Calculated properties

PW91 run on GaAl2As3 (Imm2), (100) surface, 8.0 Å film (remark: doubtful: it includes the strain energy of another functional's geometry) finished: specific surface energy = 0.71 J/m²
PET-MAD-S 1.6 (machine-learned potential) run on CdHgSSe (P3m1), (11-20)-oriented surface, 8.5 Å slab finished: specific surface energy = 0.25 J/m²
PBE run on Li4Cl3Br (C2/m), (010) surface, 9.1 Å film (remark: doubtful: it includes the strain energy of another functional's geometry) finished: specific surface energy = 0.33 J/m²
SCAN run on ordered Sc0.75Al0.25N (R-3m), (11-20)-oriented surface, 6.3 Å slab (remark: doubtful: it includes the strain energy of another functional's geometry) finished: specific surface energy = 2.63 J/m²
r²SCAN run on In3Ga2P2As3 (R3m), (11-20) surface, 6.2 Å film finished: specific surface energy = 0.66 J/m²
PET-MAD-S 1.6 (machine-learned potential) run on WTiO4 (Cmmm), (010) surface, 6.9 Å film finished: specific surface energy = 0.94 J/m²
LDA run on InAlSb2 (R3m), (11-20) surface, 4.5 Å film (remark: doubtful: it includes the strain energy of another functional's geometry) finished: specific surface energy = 0.53 J/m²
CHGNet 0.3.0 (machine-learned potential) run on NbMnP (Pnma), (010)-oriented surface, 3.6 Å slab finished: specific surface energy = 1.30 J/m²